First-principles data

compound	symmetry	method	ordinary refractive index at 589 nm	c-axis refractive index at 589 nm
Rb$_{4}$K$_{2}$BiSb	P$\bar{6}$m2	r²SCAN+rVV10 shifted to the HSE06 gap	2.76	2.58